First-principles data

crystal & symmetry & method & remark & mixing energy relative to NiGa$_3$ and FeGa$_3$ in the P42/mnm structure [meV atom⁻¹] \\
\hline
Ga$_{12}$Ni$_3$Fe & No. 38 & DFT-r2SCAN & doubtful: it includes the strain energy of another functional's geometry & -2.729 \\